DFT results

DFT (PBEsol) predicts that TaCo5 (space group Cmmm) has a mean atomic volume of 11 Å3/atom. DFT (PBEsol) gives Sc2Ru2Al (space group Immm) (lattice parameters set to Sc2Co2Al values) (remark: without LO-TO splitting) a maximum zone-center phonon frequency (no LO-TO splitting) of 469 cm⁻¹. r2SCAN meta-GGA predicts that Fr2PdH6 (space group Fm-3m) has a formation energy per atom of -0.3 eV/atom. r2SCAN+SOC predicts that TaNbAl (space group I4mm) has a density of electronic states g(E) within roughly 0.2 eV on either side of the Fermi level of 0.980 states/eV per atom and an avg. Fermi velocity v_F of 2.810 10⁵ m/s.